Calculated properties

| Compound | Space group | Case | Theory | Result |
|---|---|---|---|---|
| PtNiSi2 | Pmc21 | +1% biaxial strain in the (010) plane | LDA | electronic DOS in a window of about ±0.2 eV centered on the Fermi energy 0.232 states/eV per atom; ΔE vs. the undeformed cell 2.376 meV atom⁻¹; average in-plane stress (σ_xx + σ_yy)/2 (tensile > 0) 2.970 GPa |
| MnFe5Sn2Ge2 | Cm | - | PBE | electronic DOS in a window of about ±0.2 eV centered on the Fermi energy 0.514 states/eV per atom; spin polarisation near the Fermi level -5.70 %; max. atomic spin moment m_s 2.185 Bohr magnetons |
| Mn6IrNiN2 | P4/mmm | - | LDA | electronic DOS in a window of about ±0.2 eV centered on the Fermi energy 1.153 states/eV per atom |
| Pd2Ni2SiGe3 | Pm | (001) in-plane biaxial strain of +3%, no out-of-plane cell relaxation | PW91 | electronic DOS in a window of about ±0.2 eV centered on the Fermi energy 0.356 states/eV per atom; ΔE vs. the undeformed cell 22.94 meV atom⁻¹; average in-plane stress (σ_xx + σ_yy)/2 (tensile > 0) 7.526 GPa |